Computed values

Crystal & Symmetry & Method & Remark & mh* (harmonic average over directions) [m_0] \\
\hline
AgGa4AlSe8 & P-42m, no. 111 & MS2 & - & 0.934 \\
CAl4Cl6O & R3m, no. 160 & DFT (LDA) & doubtful & 1.400 \\